r2SCAN gives HoCoNi2B2 (Cmmm) an E_f of -0.49 eV/atom.

HSEsol predicts that SrSb2Te6Se4 (C222_1) has an atomic volume of 32.5 Å3/atom.

r2SCAN+rVV10 predicts that Sn3Ge4Si (P-43m) has a ρ_calc of 5.31 g/cm^3, a decomposition energy ΔE_d (compound minus competing phases) of 56 meV atom⁻¹ and an E_coh per atom of 3.88 eV/atom.

TASK predicts that ZrNb2WO4(AsO4)4 (Pm) has a calculated E_g^dir − E_g (TASK) of 0.04 eV.

r2SCAN+rVV10 predicts that the (10-11) surface of Y4BiPdTe3 (R3m) has an E_surf of 0.65 J/m².

r2SCAN predicts that a (001) slab of SrClF5 (P-1) has an E_surf of 0.08 J/m².

r2SCAN+rVV10 predicts that a (001) slab of AgCuGa2Te2Se2 (C2) has an E_surf of 0.59 J/m².

r2SCAN+rVV10 gives GaAl3As4 (P63mc) an E_f of -0.56 eV/atom.